Calculated properties

| Crystal | Symmetry | System | Theory | Remark | Result |
|---|---|---|---|---|---|
| NbCr3Al2C2 | P3m1 | -1% biaxial strain in the (0001) plane | r2SCAN | doubtful: the average over energy may be far from the value at the Fermi level itself, and can even change the other way | D(E) averaged from about 0.2 eV below to about 0.2 eV above EF 0.633 states/eV per atom |
| Ta2MoS4Se2 | P-6m2 | -1.5% biaxial strain in the (0001) plane | LDA | - | D(E) averaged from about 0.2 eV below to about 0.2 eV above EF 0.564 states/eV per atom; E(ε) − E(0) 7.203 meV/atom; average in-plane stress (tensile positive) -4.029 GPa |
| MoW5Ta | Fmm2 | -4.5% biaxial strain in (001), no Poisson relaxation | GAM | - | D(E) averaged from about 0.2 eV below to about 0.2 eV above EF 0.380 states/eV per atom |
| CuNiSrSi | P63mc | [11-20] axis strained by +1.6%, remaining dimensions unchanged | v2-sregTM | - | D(E) averaged from about 0.2 eV below to about 0.2 eV above EF 0.459 states/eV per atom |
| W7V2 | P-3m1 | - | LDA | - | D(E) averaged from about 0.2 eV below to about 0.2 eV above EF 0.404 states/eV per atom |
| Bi2CdSn2 | I4/mmm | - | r2SCAN+SOC | - | D(E) averaged from about 0.2 eV below to about 0.2 eV above EF 0.538 states/eV per atom |
| In2Ni4Au3 | C2/m | +2% biaxial strain in (001), no Poisson relaxation | HSE03+SOC | - | D(E) averaged from about 0.2 eV below to about 0.2 eV above EF 0.379 states/eV per atom |
| Sn3AgAu4Sr2 | P-4m2 | - | r2SCAN-L | - | D(E) averaged from about 0.2 eV below to about 0.2 eV above EF 0.356 states/eV per atom |